GGA-PBEsol gives S substituting for Ni at the Σ5 (310)[001] symmetric tilt grain boundary in CsCl-type NiAl (1.29 solute atoms per nm²) (remark: not checked against measurements) a segregation energy at the most favorable site relative to the corresponding bulk NiAl site, negative if segregating of -1.69 eV.